{"compound": "Ga3As2Sb(11-20) slab", "space_group": "P3m1, trigonal", "system": "4.1 Å thin film", "method": "PET-OMAD-S (machine-learned potential)", "specific surface energy [J/m2]": 0.49}
{"compound": "ordered CoGa0.5Al0.5", "system": "thin film exposing the (110) face, approximately 8 Å thick, with Zn on the outermost Al sites", "method": "DFT-PBE", "work function [eV]": 4.77}
{"compound": "ordered Ge0.625Si0.375", "space_group": "Cm, monoclinic", "system": "neutral Ge interstitial, cell size N_atoms = 32", "method": "DFT (r2SCAN)", "calculated ε(lowest unoccupied) − ε(highest occupied) [eV]": 0.021}
{"compound": "Cd3SSeTe", "space_group": "P3m1, trigonal", "system": "P dopant on a Te site, substituted fraction x = 1/4", "method": "DFT-PBEsol", "unit cell dimension a [angstrom]": 4.272, "lattice constant c [angstrom]": 10.65, "average of the 4 shortest interatomic distances from the doping site [angstrom]": 2.488, "volumetric strain based on volume per atom [%]": -3.071}
{"compound": "zinc (Zn)", "space_group": "Fm-3m, cubic", "system": "(001) facet, 7.7 Å thin film", "method": "DFT-PBEsol", "remark": "doubtful: the k-mesh, or the interpolation on it, may be too coarse", "DOS near EF (about ±0.2 eV) [states/eV per atom]": 0.314}
{"compound": "InGaO3", "space_group": "R-3, rhombohedral", "system": "neutral vacant In site, cell size N_atoms = 40", "method": "DFT (r2SCAN)", "cell spin magnetic moment [μB]": 3, "largest atomic spin magnetic moment [μB]": 0.631}
{"compound": "Sn3SiO8", "space_group": "Immm", "system": "neutral O vacancy (next to 1 Si), 36-atom cell", "method": "DFT-PBEsol", "calculated maximum gap around the Fermi energy [eV]": 1.575, "calculated ε(lowest unoccupied) − ε(highest occupied) [eV]": 1.575}
{"compound": "SnSe2O6", "space_group": "P2_1/c, monoclinic", "method": "B3LYP", "calculated band gap [eV]": 5.11}
{"compound": "NiAs2", "space_group": "C2/c", "system": "(001) surface, 5.2 Å film", "method": "DFT-PBEsol", "specific surface energy [J/m2]": 1.18}
{"compound": "CaMgC4", "space_group": "Cm", "method": "DFT-PBE", "arithmetic mean of the Voigt and Reuss shear moduli [GPa]": 16.30, "Hill-averaged Young's modulus [GPa]": 44.61}
{"compound": "ordered Mg0.5Zn0.5O", "space_group": "I2_12_12_1, orthorhombic", "system": "Ga dopant on a Zn site, -1% biaxial strain in the (100) plane, 1/8 doping", "method": "DFT-PBEsol", "remark": "doubtful", "substitution energy [eV]": 0.10}
{"compound": "Al3InPAs3", "space_group": "Pm", "system": "Pb substituting for Al (next to 4 As), 1 in 12", "method": "DFT-PBEsol", "calculated maximum gap around the Fermi energy [eV]": 0.644, "calculated ε(lowest unoccupied) − ε(highest occupied) [eV]": 0.000}
{"compound": "Cd3SSe2(100) slab", "space_group": "I-4m2, tetragonal", "system": "4.3 Å thin film", "method": "DFT-PBE", "specific surface energy [J/m2]": 0.24}
{"compound": "Mg5ZnO6", "space_group": "Amm2, orthorhombic", "system": "Na dopant on a Mg site (site 3 of 5), substituted fraction x = 1/20", "method": "DFT-PBEsol", "unit cell dimension a [angstrom]": 4.214, "unit cell dimension b [angstrom]": 3.507, "lattice constant c [angstrom]": 18.19, "average of the 5 shortest interatomic distances from the doping site [angstrom]": 2.210, "volumetric strain based on volume per atom [%]": 0.751}
{"compound": "ZrTi3Ge4Si4", "space_group": "C222, orthorhombic", "method": "AM05", "remark": "doubtful: it includes the strain energy of another functional's geometry", "energy relative to the composition-weighted average of TiGeSi and ZrGeSi in their F222 forms [meV/atom]": 15.30}
{"compound": "V4GaS8", "space_group": "F-43m", "system": "(001) surface, 14.6 Å film", "method": "DFT (r2SCAN)", "DOS near EF (about ±0.2 eV) [states/eV per atom]": 0.230, "spin polarization near the Fermi level [%]": -56.03, "largest atomic spin magnetic moment [μB]": 1.569}